Relaxed structures from a DFT study of Mg on Si's site next to vanadium (V, which isn't a vacancy) on Si's site in SiC (P63mc)

They can include metastable forms and reference structures, such as a clean host or a free molecule. Learned potentials proposed many of the starting structures, and made any amorphous part.

A periodic cell (C200MgSi198V, charge -2, net moment 1 μB), relaxed in r2SCAN:
400
Lattice="15.3893 0 0 -7.6947 13.3275 0 0 0 20.1545" pbc="T T T"
Si -0.001 0.001 0
Si 3.077 0 0
Si 6.155 0.001 0.001
Si 9.233 0.001 0
Si 12.31 0.002 0
Si -1.541 2.667 0.001
Si 1.539 2.665 0
Si 4.617 2.665 0
Si 7.695 2.666 0.001
Si 10.772 2.666 0
Si -3.079 5.331 0
Si -0.001 5.331 -0.001
Si 3.078 5.331 -0.002
Si 6.156 5.331 -0.001
Si 9.233 5.331 0
Si -4.617 7.996 0.001
Si -1.539 7.996 -0.002
Si 1.539 7.996 -0.002
Si 7.695 7.996 -0.001
Si -6.156 10.663 0
Si -3.079 10.662 0
Si 3.077 10.663 -0.002
Si 6.155 10.663 -0.002
C -0.001 0 1.887
C 3.077 0 1.886
C 6.156 0 1.888
C 9.234 0 1.887
C 12.309 0.001 1.887
C -1.541 2.667 1.888
C 1.539 2.666 1.887
C 4.617 2.666 1.888
C 7.695 2.666 1.889
C 10.772 2.666 1.889
C -3.078 5.331 1.888
C -0.001 5.332 1.886
C 3.078 5.332 1.885
C 6.156 5.331 1.887
C 9.233 5.331 1.889
C -4.617 7.995 1.888
C -1.538 7.995 1.885
C 1.539 7.996 1.886
C 4.616 7.996 1.885
C 7.694 7.995 1.886
C -6.157 10.662 1.887
C -3.078 10.662 1.887
C 0.001 10.661 1.884
C 3.077 10.662 1.886
C 6.153 10.662 1.885
Si -0.001 1.778 2.52
Si 3.078 1.776 2.522
Si 6.155 1.777 2.522
Si 9.233 1.777 2.522
Si 12.311 1.777 2.522
Si -1.539 4.443 2.521
Si 1.539 4.444 2.518
Si 4.616 4.443 2.519
Si 7.694 4.442 2.522
Si 10.772 4.443 2.522
Si -3.077 7.108 2.519
Si 0.001 7.108 2.519
Si 3.078 7.108 2.519
Si 6.155 7.107 2.518
Si 9.233 7.108 2.521
Si -4.618 9.774 2.52
Si -1.537 9.772 2.515
Si 1.539 9.773 2.519
Si 4.616 9.773 2.518
Si 7.693 9.773 2.517
Si -6.155 12.44 2.522
Si -3.079 12.44 2.522
Si 0 12.438 2.518
Si 3.077 12.439 2.52
Si 6.154 12.439 2.518
C -0.001 1.78 4.408
C 3.077 1.777 4.411
C 6.156 1.776 4.412
C 9.233 1.777 4.416
C 12.311 1.777 4.415
C -1.538 4.443 4.414
C 1.54 4.446 4.407
C 4.617 4.445 4.408
C 7.695 4.442 4.415
C 10.773 4.443 4.416
C -3.075 7.107 4.411
C 0.002 7.107 4.411
C 3.078 7.108 4.412
C 6.153 7.107 4.409
C 9.233 7.108 4.413
C -4.618 9.773 4.41
C -1.533 9.77 4.403
C 1.54 9.772 4.411
C 4.614 9.772 4.41
C 7.689 9.772 4.406
C -6.157 12.44 4.411
C -3.079 12.439 4.411
C 0.003 12.436 4.408
C 3.077 12.438 4.413
C 6.151 12.438 4.406
Si 15.385 0 5.034
Si -1.537 2.665 5.043
Si 1.54 2.669 5.037
Si 4.615 2.668 5.039
Si 7.692 2.664 5.044
Si 10.772 2.665 5.043
Si -3.076 5.331 5.041
Si 0.003 5.331 5.039
Si 3.078 5.331 5.039
Si 6.154 5.331 5.04
Si 9.233 5.332 5.042
Si -4.614 7.997 5.038
Si -1.536 7.996 5.038
Si 1.54 7.996 5.039
Si 4.616 7.996 5.039
Si 7.691 7.996 5.036
Si -3.071 10.659 5.029
Si 0.001 10.66 5.038
Si 3.077 10.661 5.039
Si 6.152 10.662 5.035
Si 9.226 10.662 5.036
Si -1.537 13.323 5.038
Si 1.538 13.325 5.041
Si 4.616 13.326 5.041
Si 3.077 0.002 5.056
C 3.076 0.003 6.938
C 12.307 -0.001 6.926
C 15.376 0.002 6.9
C -1.539 2.667 6.928
C 1.539 2.677 6.908
C 4.616 2.674 6.91
C 7.693 2.664 6.93
C 10.772 2.666 6.929
C -3.075 5.331 6.926
C 0.002 5.333 6.924
C 3.079 5.333 6.924
C 6.156 5.332 6.924
C 9.234 5.332 6.929
C -4.609 7.994 6.918
C -1.533 7.993 6.922
C 1.541 7.995 6.925
C 4.617 7.996 6.925
C 7.689 7.994 6.915
C -3.062 10.651 6.898
C 0.003 10.658 6.923
C 3.075 10.66 6.924
C 6.146 10.66 6.918
C 9.217 10.657 6.916
C -1.53 13.319 6.91
C 1.54 13.326 6.925
Si -4.607 11.531 7.536
Si 1.512 0.902 7.573
Si 4.637 0.898 7.575
Si 7.692 0.883 7.566
Si 10.77 0.887 7.561
Si 13.848 0.888 7.566
Si 3.078 3.548 7.556
Si 0.005 3.555 7.565
Si 6.15 3.554 7.565
Si 9.231 3.554 7.562
Si 12.313 3.554 7.561
Si -1.534 6.219 7.559
Si 1.541 6.218 7.559
Si 4.617 6.218 7.559
Si 7.692 6.223 7.56
Si 10.776 6.22 7.561
Si -3.071 8.885 7.559
Si 0.003 8.884 7.558
Si 3.079 8.884 7.558
Si 6.157 8.887 7.556
Si 9.234 8.873 7.554
Si 1.537 11.549 7.559
Si -1.54 11.55 7.555
Si 4.613 11.55 7.56
Si 7.679 11.566 7.55
C -4.554 11.343 9.343
C 1.364 0.987 9.38
C 4.779 0.975 9.385
C 3.078 3.552 9.449
C 9.243 8.784 9.414
C 7.59 11.615 9.415
C 7.728 0.884 9.458
C 10.766 0.89 9.454
C 13.797 0.905 9.458
C -0.015 3.588 9.457
C 6.167 3.583 9.457
C 9.234 3.557 9.455
C 12.307 3.557 9.454
C -1.534 6.218 9.454
C 1.542 6.221 9.454
C 4.617 6.222 9.454
C 7.692 6.22 9.454
C 10.785 6.203 9.454
C -3.046 8.85 9.453
C 0.009 8.881 9.454
C 3.079 8.884 9.454
C 6.155 8.886 9.451
C -1.521 11.547 9.45
C 1.54 11.549 9.454
C 4.591 11.55 9.455
V -6.149 10.692 10.032
Si -0.022 0.044 10.059
Mg 3.063 -0.001 10.058
Si 6.158 0.019 10.061
Si 9.239 0.001 10.077
Si 12.296 0.004 10.077
Si -1.543 2.673 10.074
Si 1.518 2.656 10.06
Si 4.633 2.65 10.06
Si 7.691 2.664 10.071
Si 10.77 2.667 10.074
Si -3.072 5.327 10.075
Si -0.002 5.337 10.077
Si 3.08 5.32 10.073
Si 6.16 5.337 10.076
Si 9.235 5.334 10.073
Si -4.606 7.986 10.07
Si -1.527 7.984 10.077
Si 1.544 7.994 10.076
Si 4.619 7.996 10.075
Si 7.701 7.998 10.075
Si -3.055 10.632 10.074
Si 0.002 10.663 10.075
Si 3.07 10.661 10.077
Si 6.141 10.67 10.073
C -0.004 0.007 11.969
C 12.307 -0.001 11.97
C -1.54 2.67 11.969
C 1.539 2.666 11.967
C 4.616 2.665 11.966
C 7.694 2.666 11.966
C 10.772 2.666 11.966
C -3.076 5.333 11.968
C 0.002 5.334 11.97
C 3.079 5.33 11.966
C 6.155 5.334 11.969
C 9.234 5.333 11.966
C -4.614 7.999 11.967
C -1.533 7.995 11.97
C 1.541 7.996 11.968
C 4.617 7.997 11.967
C 7.693 7.998 11.969
C -6.163 10.673 12.044
C -3.072 10.661 11.972
C 0.002 10.66 11.969
C 3.075 10.661 11.969
C 6.152 10.663 11.969
C -1.539 13.326 11.967
C 1.54 13.326 11.97
C 3.078 0 12.152
Si 0.005 1.776 12.593
Si 3.078 1.756 12.609
Si 6.147 1.772 12.591
Si 9.231 1.777 12.592
Si 12.313 1.778 12.593
Si -1.537 4.443 12.595
Si 1.54 4.433 12.592
Si 4.617 4.433 12.591
Si 7.693 4.442 12.592
Si 10.773 4.444 12.592
Si -3.078 7.112 12.594
Si 0.002 7.107 12.598
Si 3.08 7.105 12.593
Si 6.158 7.109 12.595
Si 9.235 7.114 12.592
Si -4.619 9.785 12.595
Si -1.542 9.777 12.597
Si 1.537 9.774 12.596
Si 4.618 9.776 12.595
Si 7.699 9.778 12.601
Si -0.008 12.443 12.592
Si 3.077 12.439 12.597
Si 6.163 12.445 12.592
Si -6.14 12.458 12.624
Si -3.096 12.45 12.611
C 0 1.78 14.499
C 3.078 1.801 14.521
C 6.154 1.776 14.497
C 9.233 1.778 14.493
C 12.311 1.778 14.493
C -1.539 4.444 14.495
C 1.538 4.446 14.494
C 4.618 4.446 14.494
C 7.695 4.443 14.492
C 10.772 4.444 14.492
C -3.077 7.109 14.494
C 0.001 7.109 14.496
C 3.078 7.108 14.493
C 6.155 7.108 14.495
C 9.233 7.11 14.493
C -4.613 9.775 14.504
C -1.535 9.771 14.497
C 1.539 9.773 14.495
C 4.614 9.774 14.495
C 7.684 9.769 14.506
C -6.178 12.439 14.535
C -3.06 12.428 14.522
C 0.003 12.439 14.495
C 3.077 12.439 14.496
C 6.152 12.44 14.497
Si 3.077 0.003 15.101
Si 9.232 0 15.113
Si 12.312 0 15.113
Si 15.386 0.001 15.126
Si -1.536 2.665 15.114
Si 1.541 2.669 15.121
Si 4.614 2.669 15.12
Si 7.691 2.664 15.112
Si 10.772 2.666 15.112
Si -3.078 5.332 15.112
Si 0.002 5.331 15.113
Si 3.078 5.33 15.111
Si 6.155 5.331 15.112
Si 9.233 5.333 15.111
Si -4.616 8.001 15.114
Si -1.538 7.997 15.114
Si 1.54 7.996 15.113
Si 4.617 7.997 15.113
Si 7.692 7.998 15.116
Si -3.074 10.663 15.124
Si -0.001 10.663 15.114
Si 3.077 10.662 15.114
Si 6.153 10.663 15.116
Si 9.228 10.665 15.117
Si -1.539 13.324 15.121
C 3.079 0.002 17.008
C 6.16 0.003 17.014
C 9.233 0.002 17.006
C 12.31 0.002 17.007
C 15.382 0.004 17.018
C -1.541 2.667 17.007
C 1.535 2.669 17.014
C 4.621 2.668 17.013
C 7.695 2.667 17.006
C 10.772 2.667 17.005
C -3.079 5.331 17.005
C -0.001 5.331 17.006
C 3.078 5.331 17.005
C 6.157 5.331 17.005
C 9.233 5.331 17.005
C -4.617 7.995 17.008
C -1.539 7.996 17.007
C 1.539 7.997 17.005
C 4.617 7.997 17.005
C 7.695 7.995 17.009
C -3.077 10.658 17.016
C 0 10.663 17.007
C 3.077 10.663 17.006
C 6.153 10.664 17.009
C 9.232 10.658 17.013
Si 1.54 0.888 17.636
Si 4.616 0.888 17.636
Si 7.695 0.89 17.637
Si 10.772 0.89 17.634
Si 13.848 0.891 17.639
Si -0.002 3.554 17.637
Si 3.078 3.553 17.636
Si 6.156 3.554 17.637
Si 9.233 3.555 17.633
Si 12.311 3.555 17.634
Si -1.539 6.22 17.634
Si 1.539 6.219 17.633
Si 4.617 6.219 17.633
Si 7.694 6.219 17.634
Si 10.772 6.22 17.634
Si -3.079 8.885 17.638
Si -0.001 8.885 17.633
Si 3.078 8.886 17.634
Si 6.156 8.886 17.634
Si 9.234 8.885 17.637
Si -4.618 11.553 17.635
Si -1.54 11.552 17.637
Si 1.538 11.552 17.634
Si 4.616 11.552 17.635
Si 7.695 11.552 17.637
C 1.538 0.889 19.533
C 4.617 0.889 19.533
C 7.696 0.89 19.533
C 10.772 0.89 19.531
C 13.847 0.89 19.535
C -0.002 3.555 19.533
C 3.078 3.555 19.532
C 6.157 3.555 19.533
C 9.234 3.555 19.531
C 12.31 3.555 19.531
C -1.54 6.219 19.53
C 1.538 6.22 19.53
C 4.617 6.22 19.53
C 7.695 6.219 19.531
C 10.772 6.219 19.531
C -3.078 8.883 19.534
C 0 8.885 19.53
C 3.078 8.885 19.53
C 6.155 8.885 19.53
C 9.233 8.884 19.534
C -4.617 11.551 19.533
C -1.538 11.551 19.533
C 1.539 11.552 19.53
C 4.615 11.552 19.531
C 7.693 11.551 19.533
Si 4.617 7.996 20.152
Si 0 10.662 20.152
